DFT results

We ran B3LYP-D4/C-PCM with no outer waters on the [Sn(C$_{2}$H$_{3}$N$_{3}$)$_{2}$(H$_{2}$O)$_{3}$]²⁺ complex in water (roughly square pyramidal, singlet, ligand bound by 2 ring N, protonated at ring N ×2; ligand, in any protonation state: 1,2,4-triazole) and found that its O–H distance for the bond involving the most positive hydrogen atom is 0.972 Å, its zero-point vibrational energy (ZPVE) is 514.4 kJ mol⁻¹ and its coordination number of tin is 5.
When a Ga atom (bonded to 4 O at 1.83 to 1.94 Å) in Ga-Zn-O in the amorphous phase (Ga:Zn at. ratio 2:1) (defect-free, quenched sample 3) is calculated with HSE06 on r²SCAN geometries (remark: such values missed their lab check; a learned potential made the glass), the gallium-71 quadrupolar coupling C_Q is 21.7 MHz.
When CO adsorbed on amorphous Ta2O5 with 4.7 OH per nm² (coverage 0.79 per nm², intact) is calculated with HSE06-D3//r²SCAN+rVV10 (remark: not checked against measurements; one small patch, and a learned potential made the glass; the surface is metastable, as it has a lower form), the E$_{slab}$+ads − E$_{slab}$ − E$_{ads}$,free is -0.40 eV.
When the reaction Ge-O-H* + TiCl4 → Ge-O-TiCl3* + HCl (next cycle's ligand exchange; following O-H* + GeCl4 → O-GeCl3* + HCl and then O-GeCl3* + H2O → O-GeCl2(OH)* + HCl and then O-GeCl2(OH)* + H2O → O-GeCl(OH)2* + HCl and then O-GeCl(OH)2* + H2O → O-Ge(OH)3* + HCl; the grafted Ge is bonded to one O of the surface) on α-cristobalite SiO2(101) with 4.9 single silanols per nm² (1.63 nm² cell) is calculated with transition-state theory on r²SCAN+rVV10 (remark: this method missed its lab check on barriers), the common logarithm of the rate coefficient in s⁻¹ for reaction from the adsorbed state at T = 300 °C is 7.7 and the common logarithm of the rate coefficient in s⁻¹ for reaction from the adsorbed state at T = 400 °C is 8.5.
When the reaction Co(Me-amd)2* + O* → Co(Me-amd)* + CH3NC(CH3)(O)NCH3* on Co(0001) (Me-amd: N,N'-dimethylacetamidinate) is calculated with harmonic transition-state theory on rev-vdW-DF2 (remark: this method missed its lab check on barriers; the saddle has no imaginary mode on a rigid slab; the barrier may be too low, as DFT didn't follow the whole path; DFT didn't follow the whole path), the 200 °C forward rate constant per site at unit coverages, log10(k/s⁻¹) is -9.3, the 300 °C forward rate constant per site at unit coverages, log10(k/s⁻¹) is -5.3, the 400 °C forward rate constant per site at unit coverages, log10(k/s⁻¹) is -2.4 and the log10 of the site-normalized backward rate constant in s⁻¹ at unit coverages, 300 °C is 6.5.
When a rhodium-on-titanium substitution in tetragonal SrTiO$_{3}$ (charge +1, spin 1, about C1 symmetry, nucleus: Sr with 12 O at 2.66 to 2.86 Å, 3.38 Å from the atom with the most spin) is calculated with HSE06 (remark: some of the distortion may be the host's own; the isotropic part lacks core polarization), the principal HFCC A(⁸⁷Sr), smallest in magnitude is -0.52 MHz, the ⁸⁷Sr hyperfine principal value A$_{2}$ (ordered by magnitude) is -0.60 MHz and the largest-magnitude principal value of the ⁸⁷Sr hyperfine tensor is -1.31 MHz.
We ran r2SCAN on a Zn atom (bonded to 4 O; 3.83 Å from the defect) at an O vacancy (charge +2; the missing O was bonded to 2 In and 2 Zn; nearest metals Zn at 1.8 Å, In at 2.3 Å, In at 2.3 Å, Zn at 2.8 Å and Ga at 3.3 Å) in amorphous In-Ga-Zn-O (In:Ga:Zn = 1:1:2) (remark: such values missed their lab check; a learned potential made the glass) and found that its zinc-67 quadrupolar coupling C_Q is 6.4 MHz and its quadrupolar asymmetry parameter η$_{Q}$ is 0.82.
We ran RPBE//rev-vdW-DF2 on Ti(CH3NCH2)(N(CH3)2) adsorbed on Al-terminated Al3Ti(110) precovered with 8.6 C per nm² (1.4 nm² cell) (remark: the same calculation in rev-vdW-DF2 missed its lab check on clean surfaces; the surface itself rearranges; the layer rearranges into a higher form than its reference, and a lower one may exist; the program warned about an electronic state; the layer has a lower arrangement that the search missed; may include a further rebuilding of the surface) and found that its E$_{ads}$ − E$_{ads}$(clean surface), positive if weaker is -1.04 eV.